Task: estimate the RPBE ΔSCF on r2SCAN+rVV10 geometries result for a C atom (in C8H10O2Ru; bonded to 3 H and C; one of 2 alike) of reacted tricarbonyl(2,3-dimethylbutadiene)ruthenium (split into C8H10O2Ru (on Mo) and CO (on Mo)) on adsorbate-free Mo(110) (0.89 nm⁻² coverage) (remark: its lab check passed, but had no case like this; other products may be lower; the hole is probably overscreened in this small cell; a charge-transfer final state, so the main line may lie higher).
Answer: binding energy Eb of the carbon 1s level with respect to the Fermi energy after calibration to one experimental line 285.07 eV